When SnNb2O6 [C2/c] is calculated with r²SCAN, the ρ_calc is 5.67 g/cm3, the energy above the lowest-energy combination of other phases is -29 meV/atom and the cohesive energy per atom is 6.27 eV per atom.